Computed values

HISS predicts that gallium-site rhenium in InGaZnO₄ [#10] (ordered-cation model, N↑ − N↓ equivalent to 2 μB at q = +2 and 3 μB at q = +1) (remark: from an extrapolated curve; such barriers missed their lab check, and real ones can be far lower) has a classical activation energy for electron capture at charge +2, from the CC diagram of 0.09 eV, an Eb (Marcus), electron capture, q = +2 of 0.08 eV, a hole capture barrier Eb (classical, CCD, initial charge state q = +1) of 0.53 eV and a hole capture barrier from Marcus theory (initial charge state +1) of 0.45 eV.

DD-r2SCAN predicts that a native nitrogen interstitial in wurtzite GaN [#186] (net spin moment: 1 μB for charge +2, 2 μB for charge +1) (remark: from an extrapolated curve; such barriers missed their lab check, and real ones can be far lower) has a classical activation energy for electron capture at charge +2, from the CC diagram of 0.90 eV.

HISS predicts that As on O's site in beta-Ga2O3 [C2/m] (on the O site with 3 Ga neighbours at a mean 1.91 Å, net spin 1 μB at charge +2 and 0 μB at charge +1, in a metastable form at charge +1) (remark: one charge is never the lowest (negative U); such barriers missed their lab check, and real ones can be far lower) has a classical activation energy for electron capture at charge +2, from the CC diagram of 0.43 eV and an Eb (Marcus), electron capture, q = +2 of 0.40 eV.

HSE06 predicts that interstitial Ge in diamond cubic Si [Fd-3m] (net spin 0 μB at charge +2 and 1 μB at charge +1) (remark: one charge is never the lowest (negative U); from an extrapolated curve; such barriers missed their lab check, and real ones can be far lower) has a classical activation energy for electron capture at charge +2, from the CC diagram of 0.07 eV, an Eb (Marcus), electron capture, q = +2 of 0.02 eV and a hole capture barrier from Marcus theory (initial charge state +1) of 0.52 eV.

HISS predicts that oxygen-site nitrogen in monoclinic HfO₂ (O site, CN = 3 (Hf), d_avg = 2.08 Å, M = 1 μB (q = +4), 0 μB (q = +3), metastable at q = +4) (remark: it has rearranged away from the named sites; one charge is never the lowest (negative U); such barriers missed their lab check, and real ones can be far lower) has a classical activation energy for electron capture at charge +4, from the CC diagram of 2.42 eV and an Eb (Marcus), electron capture, q = +4 of 1.92 eV.

HSE06 predicts that silicon-site palladium in quartz (SiO₂) [#154] (spin magnetic moments of 2 and 1 μB in charge states 0 and -1, respectively, metastable in charge state -1) (remark: the spin is unsure; a lower state was found; from an extrapolated curve; such barriers missed their lab check, and real ones can be far lower) has a hole capture barrier Eb (classical, CCD, initial charge state q = -1) of 0.91 eV.

HISS gives aluminum-site antimony in α-Al₂O₃ [#167] (spin magnetic moments of 1 and 0 μB in charge states -3 and -4, respectively, metastable in charge state -3) (remark: one charge is never the lowest (negative U); an unsure charge correction; the carrier changes its orbital on the way; such barriers missed their lab check, and real ones can be far lower) a classical activation energy for electron capture at charge -3, from the CC diagram of 0.00 eV and an Eb (Marcus), electron capture, q = -3 of 0.00 eV.

HSE06 predicts that Re on Si's site in beta-Si3N4 [P63/m] (net spin 2 μB at charge -5 and 1 μB at charge -6) (remark: an unsure charge correction; such barriers missed their lab check, and real ones can be far lower) has a classical activation energy for electron capture at charge -5, from the CC diagram of 0.09 eV and an Eb (Marcus), electron capture, q = -5 of 0.09 eV.

r²SCAN gives carbon-site beryllium in 4H-SiC [#186] (C_k site, net magnetic moment 1 μB when the charge is -1 and 0 μB when it is -2) (remark: the same atoms are lower as another defect; such barriers missed their lab check, and real ones can be far lower) a classical activation energy for electron capture at charge -1, from the CC diagram of 0.07 eV, an Eb (Marcus), electron capture, q = -1 of 0.06 eV and a hole capture barrier from Marcus theory (initial charge state -2) of 1.48 eV.

DD-r2SCAN gives Te on O's site in monoclinic ZrO2 [P21/c] (on the O site with 4 Zr neighbours at a mean 2.21 Å, net spin 1 μB at charge +5 and 0 μB at charge +4, in a metastable form at charge +5) (remark: it has rearranged away from the named sites; one charge is never the lowest (negative U); an unsure charge correction; the host also self-traps holes; such barriers missed their lab check, and real ones can be far lower) a hole capture barrier Eb (classical, CCD, initial charge state q = +4) of 0.03 eV and a hole capture barrier from Marcus theory (initial charge state +4) of 0.01 eV.